Computed values

With PBEsol+DMFT, we obtain for Mn2B2Si [Cmmm, no. 65] (-2.4% biaxial strain parallel to (001)) a largest lasting moment of a d shell in the paramagnet of 0.446 μB, a largest instantaneous moment of a d shell of 1.842 μB and a mass enhancement of the quasiparticles of 1.550.
With r2SCAN, we obtain for YbHgSn [P63mc] (+2% biaxial strain in the (0001) plane) a volume of 26.4 Å³ per atom.
With PBEsol, we obtain for In5P2As2Sb [Cm, no. 8] (-0.8% [100] uniaxial strain) a volume of 28.1 Å³ per atom.
With HSE06, we obtain for NbVW [Imma, no. 74] a formation energy of -0.11 eV per atom.
Calculations on FrKCl2 [R-3m, no. 166] with LDA+SOC yield a volume of 33.8 Å³ per atom.
With PBEsol+DMFT, we obtain for Ti2Rh6B [Fm-3m, no. 225] a largest lasting moment of a d shell in the paramagnet of 0.077 μB, a largest instantaneous moment of a d shell of 1.548 μB and a mass enhancement of the quasiparticles of 1.166.
With r2SCAN+D3(BJ), we obtain for Zr2SSeTe2 [P3m1] (remark: without LO-TO splitting) a highest zone-center phonon of 290 cm⁻¹.
With SevenNet-0 (machine-learned potential), we obtain for SrAuGe3 [I4mm, no. 107] an elastic constant C44 of 9.37 GPa, a Poisson's ratio (Hill average) of 0.436, a longitudinal speed of sound in a polycrystal of 3.143 km/s, a transverse speed of sound in a polycrystal of 1.058 km/s and an elastic Debye temperature of 126.9 K.
With LDA, we obtain for CdZnSi2Sb4 [I-4, no. 82] a volume of 27.7 Å³ per atom.
With PBEsol, we obtain for CoNbO3 [R-3] (remark: without LO-TO splitting) a highest zone-center phonon of 576 cm⁻¹.
Calculations on NaCa2SbO [P4/mmm] with r2SCAN yield a hole mass (harmonic mean over directions) of 0.191 m_e.
Calculations on WSnMo2S8 [P-6m2, no. 187] with rVV10 yield a density of states within about 0.4 eV of the Fermi level of 0.086 states/eV per atom, a shear modulus (Hill average) of 21.16 GPa, a Young's modulus (Hill average) of 56.13 GPa, an elastic constant C11 of 184.4 GPa, an elastic constant C12 of 56.17 GPa and an elastic constant C13 of 12.91 GPa.